DFT results

MgSbO₂F in P2₁/m, no. 11, [001] axis strained uniaxially by +2% by LDA (VWN) → computed minimum direct band gap 3.665 eV
InAl₃N₄ in P3m1, no. 156, [0001] axis strained uniaxially by +2% by HLE17 → computed minimum direct band gap 1.610 eV
CsNaCdSe₂ in I4̄m2, no. 119, cell parameters taken from CsNaCdS₂ by LDA → computed minimum direct band gap 1.338 eV
W₃Te₅Se in Cm, no. 8 by LDA → computed minimum direct band gap 1.010 eV